compound & system & functional & remark & solute-induced increase in specific grain boundary resistance [fΩ m²] & RA [fΩ m²] & average electron reflection coefficient [%] & G/A (Landauer) [×10¹⁵ S/m²] \\
\hline
bcc Mo Σ13(510)[001] symmetric tilt GB with Mg solute & on Mo sites, solute coverage 1.32 atoms/nm² & r²SCAN + Landauer transport & this method missed its lab check on pure metals' clean boundaries; may not be converged & 0.222 & 0.810 & 50.0 & 0.6172 \\
Mo substituting for Al at the Σ3 (112)[1-10] symmetric tilt grain boundary in L12 Al3Sc & 1.22 solute atoms per nm² & r²SCAN + Landauer transport & this method missed its lab check on pure metals' clean boundaries; may not be converged & 0.040 & 1.82 & 50.5 & 0.2776 \\
Ni at the Σ9 (114)[1-10] symmetric tilt grain boundary in fcc Cu & substituting for Cu, 3.69 solute atoms per nm² & LAK + Landauer transport & the same calculation in r2SCAN missed its lab check on pure metals' clean boundaries; a lower structure may exist; the solute hardly binds there; the solute's site lies off the boundary plane; may not be converged & 0.041 & 0.163 & 15.5 & 0.9546 \\
Ru substituting for Al at the Σ5 (210)[001] symmetric tilt grain boundary in CsCl-type NiAl & 5.45 solute atoms per nm² & LAK + Landauer transport & the same calculation in r2SCAN missed its lab check on pure metals' clean boundaries; may not be converged & 0.532 & 1.38 & 58.4 & 0.4219 \\
Mg at the (11-24)[1-100] symmetric tilt grain boundary in hcp Ru & on Ru sites, solute coverage 3.1 atoms/nm² & LAK + Landauer transport & the same calculation in r2SCAN missed its lab check on pure metals' clean boundaries; may not be converged & -0.019 & 0.730 & 56.3 & 0.7715 \\
Cl segregated to the Σ3 (111)[1-10] symmetric tilt GB in body-centred cubic W & interstitial site, solute coverage 1.44 atoms/nm² & LAK + Landauer transport & the same calculation in r2SCAN missed its lab check on pure metals' clean boundaries; may not be converged & -0.24 & 1.44 & 51.5 & 0.3576 \\
Σ5 (210)[001] symmetric tilt GB in CsCl-type RuAl with Cu on Ru sites & 0.84 solute atoms/nm² & r²SCAN + Landauer transport & this method missed its lab check on pure metals' clean boundaries; the solute hardly binds there; the solute's site lies off the boundary plane; may not be converged & 0.12 & 1.93 & 72.1 & 0.3731 \\
Mg at the Σ19 (331)[1-10] symmetric-tilt GB of fcc Al & on Al sites, solute coverage 1.15 atoms/nm² & PBEsol + Landauer transport & the same calculation in r2SCAN missed its lab check on pure metals' clean boundaries; may not be converged & 0.022 & 0.361 & 34.4 & 0.9545 \\
Zn impurity in a Σ3 [1-10](112) symmetric tilt boundary of FCC Ir & on Ir sites, solute coverage 2.76 atoms/nm² & LAK + Landauer transport & the same calculation in r2SCAN missed its lab check on pure metals' clean boundaries; may not be converged & 0.216 & 0.819 & 61.7 & 0.7540 \\
W substituting for Al at the Σ5 (310)[001] symmetric tilt grain boundary in θ-CuAl2 & 1.1 solute atoms per nm² & PBEsol + Landauer transport & the same calculation in r2SCAN missed its lab check on pure metals' clean boundaries; may include another fault beside the boundary; may not be converged & 0.282 & 0.729 & 41.1 & 0.5636 \\
W at the Σ9 (114)[1-10] symmetric tilt grain boundary in fcc Rh & substituting for Rh, 3.26 solute atoms per nm² & r²SCAN + Landauer transport & this method missed its lab check on pure metals' clean boundaries; may not be converged & 0.101 & 0.510 & 54.7 & 1.072 \\
Co substituting for Si at the Σ9 (221)[1-10] symmetric tilt grain boundary in fluorite CoSi2 & 2.36 solute atoms per nm² & r²SCAN + Landauer transport & this method missed its lab check on pure metals' clean boundaries; a lower, rearranged form isn't counted; what a magnetic solute adds depends strongly on the functional; the functionals differ on the solute's moment; may not be converged & 1.12 & 3.10 & 71.6 & 0.2310 \\